| formula | symmetry | system | theory | result | expt. |
|---|---|---|---|---|---|
| TiFeSn | F-43m | - | r2SCAN meta-GGA | formation energy -0.1 eV per atom | - |
| trigonal SrPb2Cl6 | P31m | - | vdW-DF-cx | magnetic moment 0.0 μB per atom | - |
| orthorhombic NaOH | Pbcm | - | r2SCAN meta-GGA | formation energy -1.4 eV per atom | NaOH (crystalline II): formation enthalpy -101.99 kcal/mol (298 K) |
| Cs3In5Ga4 | I-4m2 | - | r2SCAN meta-GGA | density 5.54 g/cm³; energy above competing phases 0 meV/atom; cohesive energy 2.37 eV/atom | - |
| NaDyPb2 | I4/mmm | - | r2SCAN meta-GGA | volume 27 Å³ per atom | - |
| rhombohedral Mg2AsI | R-3m | - | r2SCAN+rVV10 | density-of-states mass of the electrons 1.936 mₑ; electron mass in the lightest direction 0.36 mₑ; electron mass in the heaviest direction 1.27 mₑ; electrons' distance to the next band at their edge 0.15 eV; density-of-states mass of the holes 3.615 mₑ; hole mass in the lightest direction 1.111 mₑ | - |
| Ca11Si4O18S | I4/mmm | - | an independent-particle absorption spectrum (r2SCAN, shifted to HSE06's gap) | birefringence at 589 nm 0.015; refractive index at 589 nm 1.77; calculated height of the onset of absorption above the band gap 0.11 eV | Ca11Si4O18S (jasmundite, I-4m2): refractive index 1.75 (at 589 nm) |
| triclinic GaPSeS3 | P1 | - | r2SCAN+rVV10 | hole mass in the heaviest direction 1.46 mₑ; holes' distance to the next band at their edge 0.82 eV; electrons' least distance to the next band, among the states near their edge 0.74 eV; holes' least distance to the next band, among the states near their edge 0.63 eV; distance from the electrons' edge to the other spin's 0.00 eV; distance from the holes' edge to the other spin's 0.00 eV | - |
| pseudobrookite-type Al2TiO5 | - | - | an independent-particle absorption spectrum (r2SCAN, shifted to HSE06's gap) | birefringence at 589 nm 0.110; refractive index at 589 nm 1.95; calculated height of the onset of absorption above the band gap 0.35 eV | refractive index 2.025 (at 589 nm, least principal value) |
| hexagonal ZrCoAl | P-62m | - | r2SCAN meta-GGA | density 6.25 g/cm³; energy above competing phases 17 meV/atom; cohesive energy 5.18 eV/atom; states at Fermi level 0.70 per eV per atom | - |
| orthorhombic HgIBr | Cmc2_1 | - | r2SCAN+rVV10 | volume 36 Å³ per atom | - |
| tetragonal Li7CaCu | P4mm | - | r2SCAN meta-GGA | formation energy 0.0 eV per atom | - |
| rhombohedral Zr2Fe3Ni | R-3m | - | r2SCAN meta-GGA | largest atomic moment 2.47 μB; magnetisation 0.00 T; size of the spin polarisation at Fermi level 0.0 %; lead of parallel spins over the best other order -57 meV per magnetic atom | - |
| trigonal Sb2O3 | P321 | - | r2SCAN+rVV10 | density 4.41 g/cm³; cohesive energy 4.13 eV/atom | Sb2O3 (phase not stated): density 5670 kg/m³ (293 K), cohesive energy 4.0547 eV per atom (0 K) |
| tetragonal LaAlGe | I4_1md | - | r2SCAN meta-GGA | formation energy -0.8 eV per atom | - |
| trigonal YbZn2P2 | P-3m1 | - | r2SCAN meta-GGA | magnetic moment 0.0 μB per atom | - |
| tetragonal Ni2Zn2Ga | I4/mmm | - | r2SCAN meta-GGA | formation energy -0.3 eV per atom | - |
| monoclinic Rb2(IO3)(NO3) | Cm | - | an optimally tuned hybrid (PBE-based) | tuned share of exact exchange at short range 27.6 %; spread of the Wannier function that it's tuned on 2.42 Å² | - |
| TeO3 | R-3c | temperature: 300, bands: hse06, carriers: holes, doping: 19 | perturbation theory (r2SCAN) | electronic permittivity, as AMSET was given it 4.5 | - |
| monoclinic NbW2HSe6 | Cm | - | r2SCAN meta-GGA | density-of-states mass of the electrons 1.27 mₑ; electron mass in the lightest direction 0.56 mₑ; electron mass in the heaviest direction 0.82 mₑ; electrons' distance to the next band at their edge 0.11 eV; density-of-states mass of the holes 0.81 mₑ; hole mass in the lightest direction 0.70 mₑ | - |
| orthorhombic LiSc2RuC4 | Immm | - | r2SCAN meta-GGA | formation energy -0.3 eV per atom | - |
| B1 LuTe | - | - | r2SCAN+rVV10 | density 9.35 g/cm³; energy above competing phases 62 meV/atom; cohesive energy 4.81 eV/atom; states at Fermi level 0.53 per eV per atom | - |
| Li2IrIn | F-43m | - | DFT (PBEsol) | formation energy -0.2 eV per atom | - |
| stannite Cu2ZnSiTe4 | I-42m | - | the Wannier-Mott model (on r2SCAN's masses and permittivity) | radius of the exciton by the Wannier-Mott model 85.8 Å; binding energy of the exciton by the Wannier-Mott model 0.008 eV | - |
| orthorhombic Cs2NiAs2 | Cmcm | - | r2SCAN+rVV10 | density 5.05 g/cm³; cohesive energy 3.08 eV/atom | - |
| hexagonal CsK4LiSb2 | P6_3/mmc | gap: G0W0, wavelength: 589, thickness: 50 | r2SCAN+rVV10 with independent particles and G0W0's gap | spread of the onset of absorption between polarisations 0.06 eV; absorption coefficient at 589 nm 5.97 per μm; limiting solar efficiency of a film 50 nm thick 13.6 %; electronic permittivity by independent particles 5.44 | - |
| rhombohedral Ti3BC2 | R-3m | - | r2SCAN meta-GGA | volume 11 Å³ per atom | - |
| SiCH2Br2 | C2221 | - | r2SCAN+rVV10 | formation energy -0.5 eV per atom | - |
| rhombohedral LiMg2Ni2Sb2 | R3m | - | DFT (PBEsol) | formation energy -0.4 eV per atom | - |
| rhombohedral Cs2Sn(OH)6 | R-3 | - | r2SCAN+rVV10 | largest Brillouin figure n⁷p²/ρv 176.7 10⁻⁹ m² s/kg; change of the mean refractive index with pressure 18.69 10⁻³ per GPa; largest stress-optic coefficient 6.8 per TPa; largest acousto-optic figure of merit for longitudinal sound 15.77 10⁻¹⁵ s³/kg | - |
| rhombohedral SrTl2P2 | R-3m | - | r2SCAN meta-GGA | magnetic moment 0.0 μB per atom | - |
| hexagonal ScCuSn | P6_3mc | - | DFT (PBEsol) | magnetic moment 0.0 μB per atom | - |